compound, space group, system, method, remark, effective formation energy (stoichiometric crystal at 300 °C) [eV]
zirconium trialuminide, "I4/mmm, No. 139", "interstitial aluminum (Al_i), ZrAl3 prototype, tI16", RPBE, not checked against measurements, 2.20